* cubic Pb₇GeTe₈ [Fm-3m]: HSE06 hybrid DFT calculated band-gap energy 0.96 eV
* orthorhombic LiAg₂SbSeS₃ [Pmn2₁]: r2SCAN meta-GGA compression modulus 38 GPa
* tetragonal Na₄(CN)₂(CN₂) [I-42d]: r2SCAN meta-GGA (remark: without LO-TO splitting) highest optical phonon frequency at Γ 2138 1/cm
* tetragonal In₂S₃ [I4₁/amd]: r2SCAN meta-GGA net magnetic moment μ 0.00 μB/atom